First-principles data

AgHgCdGaS4 [Pc] by DFT (r2SCAN) -> shear modulus 18 GPa, Young's modulus 49 GPa
trigonal Ni<sub>6</sub>V<sub>2</sub>O<sub>9</sub> [P-31c, #163], ion: Cu, by: interstitial, directions: 1 by a search for hops corrected in HSE06 (with a learned potential, which alone relaxed some or all structures) -> migration barrier for interstitial Cu along the easiest path, by HSE06 3.40 eV